Computed values

ScFeC2 (space group P4/nmm) | r²SCAN | magnetic moment per atom: 0.00 μ_B/atom
Cu2InGaTe2Se2 (space group C2), (110) surface, ending in Cu over Se, from the bulk band edges | r2SCAN+rVV10 | EA: 4.56 eV
Rb4Au7Sn2 (space group R-3m), (0001)-oriented surface, terminated by Rb over Sn | r²SCAN | direction-averaged surface stress (tensile positive): 0.8 N/m
RuMo2S4 (space group P-1), (100) surface, ending in S over MoS, from the bulk band edges | r²SCAN | EA: 4.61 eV
PrY3S6 (space group P21/m), (30-1)-oriented surface, terminated by S over 2 S | r²SCAN | out-of-plane displacement of outer sulfur atoms (positive away from the slab centre): -0.14 Å
FeSnRuO6 (space group P42nm) | r²SCAN | magnitude of the Fe spin magnetic moment with spin-orbit coupling: 3.80 Bohr magnetons | magnitude of the Ru spin magnetic moment with spin-orbit coupling: 1.47 Bohr magnetons | total spin moment (SOC included): 2.02 μB per formula unit
Ra2SrSe3 (space group P-3m1), Er on Sr's site, in the growth that favours it most | r2SCAN+rVV10 with HSE06 band edges | charge-state +1 formation energy (E_F at the VB maximum): -2.31 eV | charge-state 0 formation energy (E_F at the VB maximum): 0.61 eV
Cu2Al2Te3S (space group C2), cobalt at the copper position (CoCu) | r2SCAN+rVV10 with HSE06 band edges (remark: further charges may be stable) | FWHM at 300 K of the luminescence from electron capture by a centre of charge +1: 0.23 eV
BiSe2 (space group C2/m), nitrogen at the selenium position (NSe), Wyckoff 4i, x = 0.39, y = 0, z = 0.93, growth conditions giving the defect its lowest formation energy | r2SCAN+rVV10 with HSE06 band edges | ΔH_f (E_F = E_VBM + E_g/2): 3.62 eV
zircon-type BiVO4, oxygen vacancy (Vac_O) | HSE06 (remark: further charges may be stable) | E(+2/+1) - E_VBM: 2.51 eV | E_CBM - E(+2/+1): 1.24 eV | E(+1/0) - E_VBM: 3.48 eV | E_CBM - E(+1/0): 0.27 eV
Cd5SeS4 (space group R3m), iron at the cadmium position (FeCd), 3a position with (x, y, z) = (0, 0, 0) | r2SCAN+rVV10 with HSE06 band edges | unpaired electron number in the q = +1 state: 5 | unpaired electron number in the q = 0 state: 4
NbRhIr2 (space group P4/mmm), (100)-oriented surface, terminated by half a layer of RhIr over NbIr | r²SCAN | surface formation energy: 3.25 J m⁻²
La6Mg23C (space group Fm-3m), (111) surface, ending in 3 La over 3 Mg | r²SCAN | work function φ: 3.17 eV
ScMn2 (space group Cmcm), (010)-oriented surface, terminated by Mn over 2 Sc | r²SCAN | work function φ: 3.61 eV
α-quartz SiO2 (space group P3221), As on Si's site | DD-RSH-CAM | ZPL for capture of a valence-band hole (initial charge state 0): 6.81 eV | relaxation energy for hole capture in charge state 0: 3.21 eV | average vibrational quantum for hole capture by a center of charge 0: 70 meV | lower bound on the Huang–Rhys factor S for hole capture in charge state 0: 45.9 | ΔE_b (classical, nonradiative hole capture, q = 0): 1.01 eV | vertical emission energy for radiative hole capture by the 0 state: 3.60 eV
HfZrO4 (space group P21), Mg on Zr's site, in the growth that favours it most | r2SCAN with HSE06 band edges (remark: further charges may be stable) | ΔH_f (E_F = E_VBM + E_g/2): -0.20 eV
CuPt2S4 (space group P2/m), sulfur vacancy (VS), 2n site at (0.24, 0.5, 0.78), growth conditions most favorable to the defect | r2SCAN with HSE06 band edges | charge-state +2 formation energy (E_F at the VB maximum): 1.89 eV | charge-state +1 formation energy (E_F at the VB maximum): 1.50 eV | charge-state 0 formation energy (E_F at the VB maximum): 1.35 eV | charge-state -1 formation energy (E_F at the VB maximum): 2.36 eV | charge-state -2 formation energy (E_F at the VB maximum): 3.72 eV
ferroelectric orthorhombic HfO2, silicon–strontium complex (SiHf–SrHf) | r²SCAN (remark: some electrons of Si_Hf–Sr_Hf(-4) may be the host's own) | E(-2/-4) - E_VBM: 4.73 eV
GaN, vacancy–fluorine complex (V_Ga–F_i) | r²SCAN (remark: v_Ga–F_i(-4) may not be converged; v_Ga–F_i can rearrange into a lower defect; F_i can rearrange into a lower defect) | E_b (V_Ga′′′ + F_i′ -> (V_Ga–F_i)′′′′, energy released on pairing): -0.43 eV
AcSF (space group P4/nmm), bromine at the sulfur position (BrS) | HSE06 | E(+1/0) - E_VBM: 2.89 eV | E_CBM - E(+1/0): 0.02 eV
LiGaGe (space group P63mc), (10-10)-oriented surface, terminated by half a layer of Li over GaGe | r²SCAN | direction-averaged surface stress (tensile positive): -0.5 N/m
CaF2, vacancy-mediated aluminum diffusion on the calcium sublattice, fluorite-type, charge state -1 | HSE06 (remark: this method missed its lab check) | migration barrier in all three dimensions: 1.54 eV
Ba2P2S6 (space group P21/c), barium vacancy (VBa) | r2SCAN+rVV10 with HSE06 band edges | unpaired electron number in the q = +2 state: 0.00 | unpaired electron number in the q = +1 state: 1 | unpaired electron number in the q = -2 state: 0.00
ScCu4Sn (space group F-43m), (100)-oriented surface, terminated by Sc over 2 Cu | r²SCAN | work function φ: 3.29 eV